Computed values

Within DFT-r2SCAN, Mg2 S1 Se2 Zn1 (Cmc2₁, #36) is found to have an electronic permittivity by r2SCAN of 4.63.

manganese zinc nitride (Mn₂ZnN) (Cmcm, #63) was studied in DFT-r2SCAN, where its volume equals 11.8 Å³ per atom.

Within r2SCAN+rVV10, a (311)-oriented surface of zincblende InP (F-43m, #216) (remark: may be polar) is found to have a surface energy of 1.03 J/m². Experiment gives InP (F-43m) a surface energy of 0.86 J/m² ((110) face, fracture surface energy).

Within DD-r2SCANH with spin-orbit coupling, ordered ZnSn₀.₅Si₀.₅P₂ (I-4, #82) is found to have an excess of the least direct gap over the band gap by DD-r2SCANH of 0.27 eV.

C3 N6 Sm2 (R-3c, #167) was studied in DFT-HSE06 (remark: 4f levels left out), where its calculated least direct gap equals 5.11 eV and its calculated band gap with spin-orbit coupling equals 4.97 eV.

The Li interstitial in nickel gallium boride (Ni₉GaB₈) (Cmcm, #63) was studied in DFT-r2SCAN, where its binding energy of one added Li atom equals -1.79 eV, its voltage for one added Li atom equals -1.79 V, its volume that one added Li atom takes up equals 9.6 Å³ and its change of the cell's net moment with one Li atom added equals 0.00 μB.

barium lead molybdenum oxide (Ba₅PbMo₄O₁₈) (C2, #5) was studied in DFT-HSE06, where its formation energy equals -2.41 eV per atom.

Within DFT-r2SCAN, BaSn3O4 (P-62c) is found to have a mean linear thermal expansion at 300 K in the full quasi-harmonic approximation by r2SCAN of 16.8 10⁻⁶/K, a share of the positive part of the expansion at 300 K that modes with a negative Grüneisen parameter cancel, by r2SCAN of 0.00 %, a lowest thermal expansion in any direction at 300 K by r2SCAN of 11.0 10⁻⁶/K and a highest thermal expansion in any direction at 300 K by r2SCAN of 17.6 10⁻⁶/K.